First-principles data

- non-crystalline InGaZnO4 formed by cooling at 270 kelvin per picosecond, O atom (bonded to 4 Zn at 1.89 to 2.10 Å), defect-free, quenched sample 6: LAK on r2SCAN geometries (remark: such values missed their lab check; a learned potential made the glass) nuclear quadrupole coupling constant C_Q of ¹⁷O -1.66 MHz